First-principles data

Q: What does r2SCAN+rVV10 give for the reaction [CHO2]* + Hf(NMe2)4 → NMe2* + [CHO2]Hf(NMe2)3* (Hf(NMe2)4 = tetrakis(dimethylamido)hafnium) at a full inhibitor layer of HCOOH (bound by HCOOH + OH* → CHO2* + H2O; 6.7 per nm²), less one molecule per cell, on amorphous HfO2 with 6.7 OH per nm² (1.19 nm² cell) (remark: not checked against measurements; from a constrained structure, not a true saddle; one patch of a glass that a learned potential made)?
A: The ETS relative to the separated reactants is -1.32 eV.